Computed values

Q: What does DFT-r2SCAN give for CaRh2P2 (I4/mmm, #139)?
A: The density is 6.57 g/cc, the decomposition energy ΔE_d (compound minus competing phases) is 32 meV per atom, the E_coh is 5.01 eV/atom and the density of states at the Fermi level is 0.63 per eV per atom.

Q: What does DFT-r2SCAN give for KWSe2 (P-1, #2)?
A: The density is 7.06 g/cc, the decomposition energy ΔE_d (compound minus competing phases) is 193 meV per atom and the E_coh is 4.13 eV/atom.

Task: estimate the r2SCAN+rVV10 result for K2Cu5P3 (R3m).
Answer: density 4.49 g/cc, decomposition energy ΔE_d (compound minus competing phases) 28 meV per atom, E_coh 3.59 eV/atom and density of states at the Fermi level 0.35 per eV per atom

Q: What does DFT (LDA) give for LiSnSb (F-43m, #216)?
A: The density is 6.05 g/cc and the density of states at the Fermi level is 0.09 per eV per atom.

Q: What does r2SCAN+rVV10 give for LiSrAs (Pnma, #62)?
A: The density is 4.10 g/cc, the decomposition energy ΔE_d (compound minus competing phases) is -68 meV per atom and the E_coh is 3.43 eV/atom.

Q: What does r2SCAN+rVV10 give for K3Pd2AuH7 (P2/m, #10)?
A: The density is 4.91 g/cc, the decomposition energy ΔE_d (compound minus competing phases) is 32 meV per atom, the E_coh is 2.72 eV/atom and the density of states at the Fermi level is 0.06 per eV per atom.

Task: estimate the r2SCAN+rVV10 result for In3Se3Br (P3m1, #156).
Answer: density 5.16 g/cc, decomposition energy ΔE_d (compound minus competing phases) 28 meV per atom and E_coh 3.21 eV/atom

Q: What does DFT-r2SCAN give for SrCaBeN2 (P4/mmm, #123)?
A: The density is 3.43 g/cc, the decomposition energy ΔE_d (compound minus competing phases) is 34 meV per atom and the E_coh is 4.48 eV/atom.

Q: What does r2SCAN+rVV10 give for Ba5Au4Te3 (P-3m1, #164)?
A: The density is 7.30 g/cc, the decomposition energy ΔE_d (compound minus competing phases) is 19 meV per atom, the E_coh is 4.25 eV/atom and the density of states at the Fermi level is 0.11 per eV per atom.

Task: estimate the DFT-PBEsol result for CaZrTcH6 (F-43m, #216).
Answer: density 4.87 g/cc and density of states at the Fermi level 0.43 per eV per atom

Q: What does DFT-r2SCAN give for Y2(CN2)3 (C2/m, #12)?
A: The density is 2.74 g/cc and the decomposition energy ΔE_d (compound minus competing phases) is 13 meV per atom.

Q: What does DFT-r2SCAN give for TaBO4 (I4_1/a, #88)?
A: The density is 8.71 g/cc, the decomposition energy ΔE_d (compound minus competing phases) is 208 meV per atom and the E_coh is 6.97 eV/atom.
In the lab, TaBO4 (behierite, I41/amd) shows a density of 7.86 g/cm³.

Q: What does DFT-r2SCAN give for ScOs2Sb (Fm-3m)?
A: The density is 14.01 g/cc, the decomposition energy ΔE_d (compound minus competing phases) is 351 meV per atom, the E_coh is 5.91 eV/atom and the density of states at the Fermi level is 0.01 per eV per atom.

Q: What does DFT-PBEsol give for K5NaC6O18 (P1)?
A: The density is 2.10 g/cc.

Task: estimate the DFT-r2SCAN result for Ca2NBr (R-3m).
Answer: density 3.55 g/cc, decomposition energy ΔE_d (compound minus competing phases) -126 meV per atom and E_coh 4.21 eV/atom

Q: What does DFT-r2SCAN give for LiRhSe2 (P-3m1)?
A: The density is 6.16 g/cc, the decomposition energy ΔE_d (compound minus competing phases) is -11 meV per atom and the E_coh is 3.89 eV/atom.